{"formula": "Te2O5", "sg": "P2_1, no. 4", "xc": "AMSET without the carriers' screening of phonons (r²SCAN's bands fitted to HSE06's, with spin-orbit coupling)", "mobility of electrons at 900 K by AMSET [cm²/(V s)]": 2, "peak power factor with electrons at 900 K by AMSET [μW/(cm K²)]": 2.6, "Seebeck coefficient with 10¹⁹ electrons per cm³ at 900 K by AMSET [μV/K]": -452, "peak figure of merit with electrons at 900 K for an assumed lattice": 0.19, "mobility of electrons at 900 K by AMSET along the second-best axis [cm²/(V s)]": 1, "rate at which polar phonons scatter electrons in the pure crystal at 900 K [per ps]": 776.2}